TaMo₃C₂N₂ [P6̄m2, #187], (112̄0) surface plane, d_slab = 4.3 Å / GGA-PBEsol / vacuum work function: 4.1 eV
Ti₂CSb [P6₃/mmc, #194], (101̄0) surface plane, d_slab = 13.9 Å / DFT-LDA / vacuum work function: 2.9 eV
intermetallic Ti₂TaZn₆ [P6/mmm, #191], (101̄0) surface plane, d_slab = 6.3 Å / r2SCAN meta-GGA / vacuum work function: 4.8 eV
TaNbVW, (110) film, about 11 Å thick, with Hf for the outermost Nb / GGA-PBEsol / vacuum work function: 4.6 eV
calcium zinc silicide (CaZn₂Si₂) [I4/mmm, #139], (1 0 0) surface plane, d_slab = 6.3 Å / r²SCAN+D3(BJ)-ATM / vacuum work function: 4.1 eV
intermetallic Nb₃IrPt₂ [P4/mmm, #123], (1 0 1) surface plane, d_slab = 10.9 Å / GGA-PBEsol / vacuum work function: 4.6 eV
CrCo3, (0001) film, about 8 Å thick, with Ir for the outermost Co / HSE12 (remark: doubtful: the run may have ended in a false, metastable or unconverged electronic or spin state) / vacuum work function: 4.9 eV
intermetallic Au₇CuAl₂ [I4/mmm, #139], (1 0 0) surface plane, d_slab = 4.1 Å / SG4 (remark: doubtful) / vacuum work function: 4.7 eV
intermetallic Ni₃In₄ [C2/m, #12], (0 0 1) surface plane, d_slab = 14.7 Å / GGA-PBEsol / vacuum work function: 4.3 eV
Sn3S4Se2, P substituting for Se in a sheet, 16.7% P / GGA-PBEsol (remark: doubtful) / vacuum work function: 6.1 eV
magnesium yttrium arsenide (Mg₂YAs₂), (112̄0)-oriented film, thickness: approx. 11 Å, indexing: ordered cell, substitution: Al for outermost Mg / HSE06 hybrid DFT / vacuum work function: 4.0 eV
silver copper indium selenide (Ag₂CuInSe₄) [I4̄2m, #121], (1 0 0) surface plane, d_slab = 14.2 Å / GGA-PBEsol / vacuum work function: 5.4 eV
HfGeTe, (100)-oriented film, approximately 10 Å thick, with Pb on the outermost Ge sites / GGA-PBEsol / vacuum work function: 4.2 eV
intermetallic Rh₃Cu [P6̄m2, #187], (112̄0) surface plane, d_slab = 8.0 Å / HSE12 / vacuum work function: 4.4 eV
Sr3Mg2Au3Sn [Amm2], (110) surface, 8.2 Å film / vdW-DF2 / vacuum work function: 2.5 eV
intermetallic Mg₄RhPd₂Au [R3̄m, #166], (112̄0) surface plane, d_slab = 11.1 Å / HSE06 hybrid DFT / vacuum work function: 4.1 eV
AlB2-type MoB₂, (112̄0) surface plane, d_slab = 7.5 Å / DFT-LDA / vacuum work function: 5.7 eV
tantalum tungsten nitride (TaWN) [P31m, #157], (101̄0) surface plane, d_slab = 9.0 Å / GGA-PBEsol / vacuum work function: 4.3 eV
Y₆BS₅ [C2/m, #12], (1 0 0) surface plane, d_slab = 9.4 Å / r²SCAN+SOC / vacuum work function: 3.3 eV
intermetallic CsSnBi [P6₃mc, #186], (101̄0) surface plane, d_slab = 7.9 Å / GGA-PBEsol / vacuum work function: 3.2 eV
intermetallic BaGa₂Al₄ [Cmmm, #65], (1 0 0) surface plane, d_slab = 9.0 Å / GGA-PBEsol / vacuum work function: 3.6 eV
intermetallic V₃Ir [Fm3̄m, #225], (1 1 0) surface plane, d_slab = 4.2 Å / GAM / vacuum work function: 4.5 eV
indium tin selenide (InSnSe₃), V_Sn⁰ defect in a sheet, calculated in a cell of 30 atoms / GGA-PBEsol / vacuum work function: 5.8 eV
barium gold vanadium selenide (BaAu₂VSe₄) [I222, #23], (0 0 1) surface plane, d_slab = 8.3 Å / GGA-PBEsol / vacuum work function: 4.8 eV